compound & system & functional & remark & result \\
\hline
interstitial H in amorphous Ga-Zn oxide (Ga:Zn = 1:1) & 162-atom sample no. 1 & HISS & a learned potential made the glass; not checked against measurements & transition level below conduction band (+1/-1, between each charge's most stable site, counting only the hydride at -1) 0.31 eV; transition level below conduction band (+1/-1, between each charge's most stable site) 0.31 eV \\
a parallel bilayer of WSe2 sliding from AbA BcB to AbA CaC stacking & sites lettered from the bottom, anions in capitals & optB86b-vdW & the same calculation in r2SCAN+rVV10 missed its lab check; sensitive to the choice of valence shells & width of a shear domain wall (Frenkel-Kontorova model) 4.16 nm \\
Si(110) covered with hydrogen except at the reacting site & band of the Si-H stretch of SiH bonded to three Si (one mode per cell) at the reacting site after the step SiH3* → SiH* + H2(g) (at two bonded surface atoms (Ge-SiH3 and Ge-H)), 1.3 nm² supercell & r2SCAN+rVV10 & not checked against measurements; this method's intensities are noisy on Si and Ge, and weak ones by twofold or more; the product may have lower forms & infrared intensity (per cell, field normal to the surface) 3.4 km/mol \\
loss of F⁻ from GaF$_{2}$(NH$_{2}$) on gas-phase electron attachment to leave neutral GaF(NH$_{2}$) & - & ωB97M-V//ωB97X-D3(BJ) & not checked against measurements & thermochemical threshold energy at 0 K 2.05 eV \\